Calculated properties

Task: estimate the GGA-PBE result for ZrW4N5 (#87) (at 3 GPa).
Answer: calculated band-gap energy 0.0 eV